Simulation summary

crystal & space group & case & method & remark & result \\
\hline
Au & Fm-3m & Sn migration by the vacancy mechanism, path: the lowest for long-range travel, on Au's site, paired with a vacancy of Au & DFT-PBEsol & a rival form or path lies close; this method missed its lab check & migration barrier at a hydrostatic volume change of -1.5% 0.741 eV; migration barrier at a hydrostatic volume change of +1.5% 0.650 eV; migration barrier at -2% biaxial strain in the (111) plane in the most favourable orientation 0.719 eV; migration barrier at +2% biaxial strain in the (111) plane in the most favourable orientation 0.647 eV; migration barrier at -1% strain under uniaxial stress along [100] in the most favourable orientation 0.674 eV; migration barrier at +1% strain under uniaxial stress along [100] in the most favourable orientation 0.645 eV \\
cubic MgO (magnesium oxide) & Fm$\bar{3}$m, no. 225 & V$_\text{Mg}$-mediated Be$_\text{Mg}$ diffusion, path: the lowest for long-range travel, charge -2 & DFT (r2SCAN) & a rival form or path lies close; not checked against measurements & migration barrier at a hydrostatic volume change of -1.5% 2.040 eV; migration barrier at a hydrostatic volume change of +1.5% 1.901 eV; migration barrier at -2% biaxial strain in the (001) plane in the most favourable orientation 2.038 eV; migration barrier at +2% biaxial strain in the (001) plane in the most favourable orientation 1.800 eV; migration barrier at -1% strain under uniaxial stress along [110] in the most favourable orientation 1.956 eV; migration barrier at +1% strain under uniaxial stress along [110] in the most favourable orientation 1.856 eV \\